DFT results

In$_3$Pt$_2$Sc$_3$ (Cmcm, #63) by r²SCAN => ratio of the second-greatest to the greatest of the three principal plasma energies 0.84, share of sunlight that a flat surface absorbs 43 %, transmittance of daylight through a film 10 nm thick 32 %, plasmonic quality −ε1/ε2 at 633 nm 0.18, reflectance at 633 nm 55 %, contrast of the reflectance between polarisations at 633 nm 10 points
As$_2$FeSc$_6$ (P-62m, #189) by r²SCAN+rVV10 => ratio of the second-greatest to the greatest of the three principal plasma energies 0.82, share of sunlight that a flat surface absorbs 51 %, transmittance of daylight through a film 10 nm thick 35 %, plasmonic quality −ε1/ε2 at 633 nm 0.00, reflectance at 633 nm 46 %, contrast of the reflectance between polarisations at 633 nm 3 points
CaZn (Cmcm) by r²SCAN => ratio of the second-greatest to the greatest of the three principal plasma energies 0.81, share of sunlight that a flat surface absorbs 25 %, transmittance of daylight through a film 10 nm thick 47.9 %, plasmonic quality −ε1/ε2 at 555 nm 1.46, reflectance at 555 nm 71 %, contrast of the reflectance between polarisations at 555 nm 16 points
Nb4BeC2 (Cmcm) by r²SCAN => ratio of the second-greatest to the greatest of the three principal plasma energies 0.85, share of sunlight that a flat surface absorbs 45 %, transmittance of daylight through a film 10 nm thick 24 %, plasmonic quality −ε1/ε2 at 633 nm 0.00, reflectance at 633 nm 53 %, contrast of the reflectance between polarisations at 633 nm 3 points
CMo$_2$ (P-31m, #162) by r²SCAN+rVV10 => ratio of the second-greatest to the greatest of the three principal plasma energies 1, share of sunlight that a flat surface absorbs 38 %, transmittance of daylight through a film 10 nm thick 18 %, plasmonic quality −ε1/ε2 at 633 nm 0.00, reflectance at 633 nm 57 %, contrast of the reflectance between polarisations at 633 nm 3 points
GeY$_2$ (P-62m, #189) by r²SCAN => ratio of the second-greatest to the greatest of the three principal plasma energies 0.47, share of sunlight that a flat surface absorbs 56 %, transmittance of daylight through a film 10 nm thick 25.6 %, plasmonic quality −ε1/ε2 at 555 nm 0.00, reflectance at 555 nm 46 %, contrast of the reflectance between polarisations at 555 nm 4 points
C14 Laves phase ScTc$_2$ by r²SCAN => ratio of the second-greatest to the greatest of the three principal plasma energies 0.96, share of sunlight that a flat surface absorbs 33 %, transmittance of daylight through a film 200 nm thick 0.00 %, plasmonic quality −ε1/ε2 at 555 nm 0.38, reflectance at 555 nm 65 %, contrast of the reflectance between polarisations at 555 nm 5 points
BiSbTh (P4/nmm, #129) by r²SCAN => ratio of the second-greatest to the greatest of the three principal plasma energies 1, share of sunlight that a flat surface absorbs 46 %, plasmonic quality −ε1/ε2 at 1550 nm 0.72, reflectance at 1550 nm 70 %, contrast of the reflectance between polarisations at 1550 nm 31 points
hexagonal N$_3$W$_2$ by r²SCAN => ratio of the second-greatest to the greatest of the three principal plasma energies 1, share of sunlight that a flat surface absorbs 64 %, transmittance of daylight through a film 200 nm thick 1 %, plasmonic quality −ε1/ε2 at 555 nm 0.00, reflectance at 555 nm 33 %, contrast of the reflectance between polarisations at 555 nm 9 points
Nb$_3$W$_5$ (Im-3m, #229) by r²SCAN => ratio of the second-greatest to the greatest of the three principal plasma energies 1, share of sunlight that a flat surface absorbs 35 %, transmittance of daylight through a film 200 nm thick 0.00 %, plasmonic quality −ε1/ε2 at 555 nm 0.00, reflectance at 555 nm 54 %, contrast of the reflectance between polarisations at 555 nm 0 points
SrZn$_5$ (P6/mmm, #191) by r²SCAN => ratio of the second-greatest to the greatest of the three principal plasma energies 0.84, share of sunlight that a flat surface absorbs 32 %, transmittance of daylight through a film 200 nm thick 0.00 %, plasmonic quality −ε1/ε2 at 555 nm 0.30, reflectance at 555 nm 64 %, contrast of the reflectance between polarisations at 555 nm 3 points
Ga$_{16}$Pd$_3$Y$_4$ (P4/mmm, #123) by r²SCAN => ratio of the second-greatest to the greatest of the three principal plasma energies 1, share of sunlight that a flat surface absorbs 36 %, transmittance of daylight through a film 10 nm thick 15 %, plasmonic quality −ε1/ε2 at 633 nm 0.15, reflectance at 633 nm 64 %, contrast of the reflectance between polarisations at 633 nm 3 points
Co$_7$Fe (Im-3m, #229) by r²SCAN => ratio of the second-greatest to the greatest of the three principal plasma energies 1, share of sunlight that a flat surface absorbs 30 %, transmittance of daylight through a film 10 nm thick 29 %, plasmonic quality −ε1/ε2 at 633 nm 0.10, reflectance at 633 nm 45 %, contrast of the reflectance between polarisations at 633 nm 0 points
CaCu$_3$Ga$_2$ (P6/mmm, #191) by r²SCAN => ratio of the second-greatest to the greatest of the three principal plasma energies 0.73, share of sunlight that a flat surface absorbs 31 %, transmittance of daylight through a film 200 nm thick 0.00 %, plasmonic quality −ε1/ε2 at 555 nm 0.43, reflectance at 555 nm 56 %, contrast of the reflectance between polarisations at 555 nm 17 points
Th2PtAs2 (P63/mmc) by r²SCAN => ratio of the second-greatest to the greatest of the three principal plasma energies 1, share of sunlight that a flat surface absorbs 52 %, transmittance of daylight through a film 10 nm thick 38 %, plasmonic quality −ε1/ε2 at 633 nm 0.00, reflectance at 633 nm 41 %, contrast of the reflectance between polarisations at 633 nm 3 points
NbW (Cmmm, #65) by r²SCAN => ratio of the second-greatest to the greatest of the three principal plasma energies 0.99, share of sunlight that a flat surface absorbs 33 %, transmittance of daylight through a film 200 nm thick 0.00 %, plasmonic quality −ε1/ε2 at 555 nm 0.08, reflectance at 555 nm 58 %, contrast of the reflectance between polarisations at 555 nm 1 points